Simulation summary

Crystal, Symmetry, Theory, Cl-site bond distance averaged over the first neighbor shell [Å]
monoclinic Ba1 Cl2 Hg1 O2 Pb1, "Cm, monoclinic", r2SCAN, 3.599
monoclinic C10H4Cl2N4S4, "P21/c, monoclinic", rVV10, 1.727
monoclinic Au1 C12 Cl8 N5 O3, "C2, monoclinic", rVV10, 1.710
monoclinic ordered CBr0.5Cl0.5, "C2/c, monoclinic", r²SCAN+D3(BJ), 1.704
C6Cl4BrNO, P21, r²SCAN+D3(BJ), 1.709
monoclinic Au1 Cl4 Tl1, "C2/m, monoclinic", r²SCAN+rVV10, 2.299